Calculations on interstitial Mo at the Lomer edge dislocation in Si (Fd-3m) (Burgers vector 1/2⟨110⟩, line along ⟨110⟩, glide plane (001), core structure: 5/7 ring, one defect per 15.4 Å of line) with r²SCAN (remark: this method missed its lab check; the crystal between the cell's cores is strongly sheared) yield a binding energy to the dislocation (positive if they attract, charge 0) of 0.73 eV.